DFT results

When thermal ALD of IrAl on Al/Ir-terminated IrAl(110) from Ir(CH2CHCH2)(CO)3, then AlH(CH3)2 (doses: 10 Pa for 2 s then 100 Pa for 10 s, with 5 s purges) is calculated with a mean-field microkinetic model on r²SCAN+rVV10//rev-vdW-DF2 (worse than guessing on published processes) (remark: this model missed its lab check; growth from the precursor alone may be false; the model has no sink for the precursor's carbon, so any that stays limits growth; no growth of IrAl, with solid C favoured; that may be false, as this functional puts deposition too far uphill), the net per-cycle Al growth at 200 °C is 0.00 atoms/nm² and the net per-cycle Ir growth at 200 °C is 0.00 atoms/nm².
When thermal ALD of NiAl on Al/Ni-terminated NiAl(110) from NiCp(NO), then Al(CH3)2Cl, then H2 (doses: 10 Pa for 2 s then 100 Pa for 10 s then 100 Pa for 10 s, with 5 s purges) is calculated with a mean-field microkinetic model on rev-vdW-DF2 (worse than guessing on published processes) (remark: this model missed its lab check; the model has no sink for the precursor's carbon, so any that stays limits growth; saturation is unsure, as dense layers rebuild the surface; no growth of NiAl, with solid Al2O3 favoured; that may be false, as this functional puts deposition too far uphill; not yet steady), the net per-cycle Al growth at 200 °C is 0.010 atoms/nm², the net per-cycle Ni growth at 200 °C is 0.00 atoms/nm², the net per-cycle Al growth at 300 °C is 0.035 atoms/nm² and the net per-cycle Ni growth at 300 °C is 0.022 atoms/nm².
We ran a mean-field microkinetic model on RPBE//rev-vdW-DF2 (worse than guessing on published processes) on TiBr₄/AlH(CH₃)₂ thermal ALD of Al₃Ti (TiBr₄ dosed first) on Al-terminated Al₃Ti(110) (doses: 10 Pa for 2 s then 100 Pa for 10 s, with 5 s purges) (remark: this model missed its lab check; saturation is unsure, as dense layers rebuild the surface; the cycles deposit an excess of the co-reactant's metal; the co-reactant alone keeps depositing its own metal) and found that its net per-cycle Al growth at 100 °C is 530 atoms/nm² and its net per-cycle Ti growth at 100 °C is 0.00 atoms/nm².
We ran a mean-field microkinetic model on RPBE//rev-vdW-DF2 (worse than guessing on published processes) on thermal ALD of Al3Sc on Al/Sc-terminated Al3Sc(111) from Sc(N(CH3)2)3, then AlI3, then H2 (doses: 10 Pa for 2 s then 100 Pa for 10 s then 100 Pa for 10 s, with 5 s purges) (remark: this model missed its lab check; growth from the precursor alone may be false; the model has no sink for the precursor's carbon, so any that stays limits growth; saturation is unsure, as dense layers rebuild the surface; etching; that may be false, as this functional puts deposition too far uphill; the amount may depend on the film's assumed reach; the precursor alone deposits more if its residues can form a compound) and found that its net per-cycle Al growth at 300 °C is -11 atoms/nm², its net per-cycle Sc growth at 300 °C is -3.8 atoms/nm², its net per-cycle Al growth at 400 °C is -11 atoms/nm² and its net per-cycle Sc growth at 400 °C is -3.8 atoms/nm².